Computed values

WC run on Sn2Si3C4Ge (#8), neutral carbon-on-silicon antisite defect (CSi) (next to 4 C), 30-atom simulation cell finished: average DOS within approximately ±0.4 eV of the Fermi level = 0.110 states/eV per atom
DFT (PBEsol) run on shandite-type Ni3Sn2S2, selenium-for-sulfur substitution (SeS), substituted fraction x = 1/8 (remark: doubtful) finished: average DOS within approximately ±0.4 eV of the Fermi level = 0.491 states/eV per atom
DFT (LDA) run on In2GaSb3 (#156), neutral vacancy on the gallium sublattice (VGa), biaxially strained by +2% in the (0001) plane ({111} in cubic notation), cell of 24 atoms (remark: doubtful) finished: average DOS within approximately ±0.4 eV of the Fermi level = 0.306 states/eV per atom
DFT (r2SCAN) run on Ge2SSe3 (P3m1), Sb substituting for Se (site 1 of 3), 1 in 12 finished: average DOS within approximately ±0.4 eV of the Fermi level = 0.309 states/eV per atom
PBEsol+D3(BJ) run on CuAl3 (#123), cadmium-for-aluminum substitution (CdAl) (next to 12 Al), substituted fraction x = 1/24 finished: average DOS within approximately ±0.4 eV of the Fermi level = 0.349 states/eV per atom
DFT (LDA) run on Ti4ZnSnN2 (#187) finished: average DOS within approximately ±0.4 eV of the Fermi level = 0.541 states/eV per atom
DFT (LDA) run on Hf3ZrSe3STe4 (#8) finished: average DOS within approximately ±0.4 eV of the Fermi level = 0.235 states/eV per atom
DFT (PBE) run on MnP-type nickel monogermanide finished: average DOS within approximately ±0.4 eV of the Fermi level = 0.346 states/eV per atom
DFT (r2SCAN) run on B9GeAl2Sb12 (#8), distant dopant pair finished: average DOS within approximately ±0.4 eV of the Fermi level = 0.154 states/eV per atom
rVV10 run on Sn6C5Ge (P3m1) finished: average DOS within approximately ±0.4 eV of the Fermi level = 0.216 states/eV per atom
RPBE run on MoW3 (#225) finished: average DOS within approximately ±0.4 eV of the Fermi level = 0.509 states/eV per atom
DFT (PBE) run on WSiC2 (#160), neutral vacancy on the silicon sublattice (VSi), 28-atom simulation cell finished: average DOS within approximately ±0.4 eV of the Fermi level = 0.369 states/eV per atom
DFT (PBEsol) run on Si3CGe2 (P3m1), neutral Ge vacancy (site 2 of 2), 24-atom cell finished: average DOS within approximately ±0.4 eV of the Fermi level = 0.246 states/eV per atom
DFT (PBE) run on VRe2TaO8 (#65), neutral vanadium-on-rhenium antisite defect, 24-atom simulation cell (remark: doubtful) finished: average DOS within approximately ±0.4 eV of the Fermi level = 0.388 states/eV per atom, spin polarization near the Fermi level = 13.64 %, net spin magnetic moment per cell = 2.186 Bohr magnetons, largest single-site spin moment (m_max) = 1.279 Bohr magnetons
DFT (PBEsol) run on HfNbN2 (P-3m1), Bi substituting for Nb, 1 in 8 finished: average DOS within approximately ±0.4 eV of the Fermi level = 0.257 states/eV per atom
DFT (PBE) run on Ti2CGe MAX phase (P63/mmc), Al substituting for Ge, 12.5% Al finished: average DOS within approximately ±0.4 eV of the Fermi level = 0.408 states/eV per atom
r2SCAN+rVV10 run on HfZr3CN3 (R3m) finished: average DOS within approximately ±0.4 eV of the Fermi level = 0.259 states/eV per atom
DFT (PBEsol) run on indium metal (#229), substitutional cadmium (CdIn), substituted fraction x = 1/32 (remark: doubtful) finished: average DOS within approximately ±0.4 eV of the Fermi level = 0.504 states/eV per atom
DFT (LDA) run on Mn3Ir (#194), neutral iridium-on-manganese antisite defect (IrMn), 24-atom simulation cell (remark: doubtful: the run may have ended in a false, metastable or unconverged electronic or spin state) finished: average DOS within approximately ±0.4 eV of the Fermi level = 0.911 states/eV per atom, net spin magnetic moment per cell = 0.000 Bohr magnetons, largest single-site spin moment (m_max) = 0.000 Bohr magnetons
DFT (LDA) run on zirconium sulfocarbide MAX phase, selenium-for-sulfur substitution (SeS), substituted fraction x = 1/8 finished: average DOS within approximately ±0.4 eV of the Fermi level = 0.240 states/eV per atom
PBE+D3(BJ) run on hafnium(IV) telluride (#164), indium-for-hafnium substitution (InHf), substituted fraction x = 1/9 finished: average DOS within approximately ±0.4 eV of the Fermi level = 0.309 states/eV per atom
DFT (r2SCAN) run on TaNbAl10 (P312) (remark: doubtful) finished: average DOS within approximately ±0.4 eV of the Fermi level = 0.455 states/eV per atom
DFT (PBEsol) run on Li4MgHg2Ge (#160), neutral vacancy on the lithium sublattice (VLi) (next to 3 Ge, 4 Hg, 4 Li and 3 Mg), 32-atom simulation cell finished: average DOS within approximately ±0.4 eV of the Fermi level = 0.267 states/eV per atom
DFT (r2SCAN) run on LaZnSbS (#129), strontium-for-lanthanum substitution (SrLa), substituted fraction x = 1/8 finished: average DOS within approximately ±0.4 eV of the Fermi level = 0.189 states/eV per atom